rev-vdW-DF2 gives Si3H8 adsorbed on Si-terminated NiSi2(111) precovered with 7.8 CO per nm² (1.15 nm² cell) (remark: this method missed its lab check on clean surfaces; the surface itself rearranges; the layer rearranges into a lower form than its reference; an adsorbed state may be short-lived; the layer has a lower arrangement that the search missed; the layer is metastable) a ΔE_ads (negative for stable adsorption) of -0.58 eV and a coverage-induced change in adsorption energy from the clean surface (positive if weaker) of -0.05 eV.

ωB97M-V//ωB97X-D3(BJ) gives e⁻ + PdF(hexafluoroacetylacetonate) → PdF + rearranged hexafluoroacetylacetonate⁺ + 2 e⁻ in the gas phase (hfac: hexafluoroacetylacetonato) (remark: not checked against measurements) a thermochemical threshold Eth(0 K) of 12.62 eV.

DD-RSH-CAM predicts that Ba on the Zn site (Ba_Zn) in MgSe8Zn7 in F-43m, no. 216 (ordered-alloy cell, site 4b, Se coordination number 4, mean interatomic distance to these Se atoms 2.47 Å) has a shortest Ba–Se bond length, q = +2 of 2.95 angstrom, a magnitude of the Ba displacement from its lattice site for defect charge +2 of 1.56 angstrom, a shortest Ba–Se bond length, q = +1 of 2.94 angstrom, a magnitude of the Ba displacement from its lattice site for defect charge +1 of 0.86 angstrom, a shortest Ba–Se bond length, q = 0 of 2.94 angstrom and a magnitude of the Ba displacement from its lattice site for defect charge 0 of 0.74 angstrom.

DD-r2SCAN gives Y on the Zr site (Y_Zr) in monoclinic O2Zr (μ_tot(q = +1) = 2 μB, μ_tot(q = 0) = 1 μB, q = 0 in a metastable atomic configuration) (remark: the same atoms are lower as another defect) a configuration-coordinate difference ΔQ between the q = +1 and q = 0 equilibrium geometries of 4.45 amu^½ Å and a maximum atomic displacement between charge states +1 and 0 of 0.35 angstrom.

HSE06 on r2SCAN geometries predicts that an O atom (bonded to 1 In and 2 Ga; 3.31 Å from the defect) at an O vacancy with one H 2.8 Å away (charge -1; as H on metal; the missing O was bonded to 3 Ga; the metals nearest to the vacant site are Ga at 1.5 Å, Ga at 1.7 Å, Ga at 2.2 Å, Ga at 3.2 Å and Ga at 3.3 Å) in In-Ga-O in the amorphous phase (In:Ga at. ratio 1:5) (remark: such values missed their lab check; a learned potential made the glass; metals trap two of the electrons, and in HSE06 such forms are almost never as stable as charge +1) has an electric quadrupole coupling constant C_Q of the O-17 nucleus of 6.84 MHz.

r2SCAN ΔSCF on HSE06 geometries gives an O atom (bonded to 2 Si at 1.60 to 1.61 Å with an angle of 150°; 3.1 Å from the defect's centre; 3.6 Å into the amorphous SiO2 from the interface at the Si face (0001) of 4H-SiC) at an O vacancy with added 2 H (charge 0; 1.0 Å into the amorphous SiO2 from the interface at the Si face (0001) of 4H-SiC) in a stack of SiO2 on the (0001) and (000-1) surfaces of 4H-SiC (remark: atoms' shifts narrowly missed their lab check; one small model of the interface) an O 1s chemical shift from the average binding energy in the bulk-like region of the amorphous SiO2 in the absence of the defect of -0.36 eV.

DFT-r2SCAN gives an O atom (bonded to 2 In, 1 Ga and 1 Zn; 3.98 Å from the defect) at interstitial H (charge +1; as a hydroxyl; nearest metals Zn at 2.3 Å, Zn at 2.6 Å, In at 2.7 Å, Ga at 2.7 Å and Zn at 2.7 Å) in amorphous InGaZnO4 (cooled at 270 K/ps) (remark: not checked against measurements; a learned potential made the glass; without the cell's charged background, about 0.2 eV higher per unit of positive charge; with the core hole its sign may differ) an initial-state chemical shift of the O 1s binding energy from its mean in the defect-free film of -0.11 eV and an initial-state O 1s core-level shift (CLS) from the same atom's binding energy in the pristine structure of 0.01 eV.

DFT-PBEsol gives randomly distributed substitutional Mo on Cu sites in Cu in Fm-3m, no. 225 (5.8 for every 100 sites of the host lattice, starting from ferromagnetic order) (remark: relaxed without spin) a r.m.s. atomic displacement √⟨u²⟩ relative to the lattice sites of 0.06 angstrom and a peak principal strain w.r.t. the perfect crystal of equal volume, any cell, error up to 2 percentage points of 0.5 %.

ωB97X-D3(BJ) predicts that the transition state for the insertion reaction SiBr4 + GeH2 → GeH2BrSiBr3 in the gas phase (on the singlet potential energy surface) has a modulus of the imaginary frequency ω‡ of 147 cm⁻¹ and a sum of Hirshfeld charges on the atoms of the first reactant of 0.04 e.

r2SCAN ΔSCF on r2SCAN+rVV10 geometries predicts that a surface Hf atom (bonded to 6 O, and to Br of the adsorbate; 1.1 Å below the adsorbate-free surface's top heavy atom) beside reacted HBr (split into Br (on Hf) and H (on O)) on hydroxylated monoclinic HfO2(001), with 7.6 bridging OH per nm² (coverage 0.95 per nm²) (remark: its lab check passed, but had no case like this; its calibration, in a metal, may not carry over; other products may be lower; less sure for a transition metal in a compound) has a Hf 4f7/2 core ionization energy (relative to the vacuum level of the surface with no adsorbate, calibrated using one experimental peak) of 21.72 eV.

r2SCAN+rVV10 gives a C atom (in C6H7N; bonded to H and 2 C; one of 5 alike) of reacted aniline (bonded to the surface, from which H2S came loose) on sphalerite-type ZnS(110) with one H2S for each top-layer Zn, one third of them dissociated into SH and H (θ = 0.82 nm⁻²) (remark: the surface is metastable, as it has a lower form; other products may be lower) a C–H bond length of 1.08 angstrom, a bond length d(C-C) of 1.39 angstrom and a height h above the top non-H atom of the adsorbate-free slab of 1.7 angstrom.

r2SCAN with a full core hole predicts that an O atom (neighbours Ga at 1.85 Å (which has 4 O), Ga at 1.88 Å (4 O), Zn at 1.96 Å (4 O); 3.54 Å from the defect) at an O vacancy (charge 0; the missing O was bonded to 1 Ga and 3 Zn; nearest metals Zn at 1.2 Å, Ga at 1.4 Å, Zn at 3.0 Å, Zn at 3.2 Å and Ga at 3.2 Å) in non-crystalline In–Ga–Zn oxide with [In]:[Ga]:[Zn] = 1:3:2 (1 eV broadening applied, energy calibrant: measured ZnO peak) (remark: such values missed their lab check; a learned potential made the glass; includes a lasting rearrangement of the glass) has an onset energy of the oxygen K-edge NEXAFS spectrum at the 0.25 Mb level of 532.80 eV, an O K-edge XAS centroid (528–548 eV) of 538.62 eV, an O K-edge NEXAFS peak position (1st of 2) of 534.8 eV and an energy of the 2nd of 2 peaks in the O K-edge XANES of 542.8 eV.

ωB97M-V/SMD//B3LYP-D4 with 12 explicit outer waters gives [Fe(H3SiO4)(H2O)5]⁺(aq) = [Fe(H3SiO4)(OH)(H2O)4](aq) + H⁺(aq) (ligand, in any protonation state: silicate) (remark: this method missed its lab check; the method's mean absolute error on like measurements is 1.6 log units) a pKa (25 °C) of 9.5 and a standard Gibbs energy of reaction (ΔrG°) at 25 °C of 54.4 kJ/mol.

DFT-r2SCAN gives an In atom (neighbours O at 2.06, 2.13, 2.14 and 2.32 Å; H at 1.95 Å; nearest metal In at 3.33 Å; 1.95 Å from the defect) at interstitial H (charge -1; as H on metal; nearest metals In at 2.0 Å, In at 2.1 Å, In at 2.1 Å, In at 2.4 Å and In at 4.0 Å) in amorphous In-Ga oxide (In:Ga = 3:1) (remark: such values missed their lab check, which had only other elements; a learned potential made the glass; usually not the lowest form at this charge; the sign means little, as η is near 1) a nuclear quadrupole interaction constant C_Q(¹¹⁵In) of -347 MHz and an electric-field-gradient (EFG) asymmetry η of 0.90.

PBE0-D3(BJ) on r2SCAN+rVV10 geometries predicts that the reaction Se-Se + CH3OH → Se-OCH3 + H-Se of one molecule with one Se-Se bond in vitreous GeSe2 (mean from a sample of 3 typical bonds) (remark: barely checked against measurements; a learned potential made the glass; probably about 0.2 eV too low, to judge by coupled cluster on molecules; at some sites it includes a lasting rearrangement of the glass) has a relative TS energy ΔETS (w.r.t. the gas-phase reactant and guest-free glass) of 2.08 eV.

ωB97M-V/SMD//B3LYP-D4 predicts that aqueous-phase scission of the silicon–oxygen bond in Si(OSiH3)(OH)F-OSiH3 (a molecular model for SiO2) by the H2F3⁻ ion (3 extra explicit H2O, [etchant] = 1 M, associative pathway) (remark: this method missed its lab check) has a relative electronic energy of the pre-reactive complex (separated reactants set to zero) of -42.9 kJ/mol, a TS1 electronic energy relative to the free reactants (Si-F bond forms) of -49.7 kJ/mol, a ΔEel (separated reactants → INT1 adduct) of -68.7 kJ/mol, a ΔE(TS2, H transfer) relative to separated reactants of -44.9 kJ/mol, an electronic energy of the addition intermediate Int2 relative to the separated-reactant asymptote of -43.8 kJ/mol and a relative electronic energy of TS3 (Si-O scission, separated reactants set to zero) of -41.3 kJ/mol.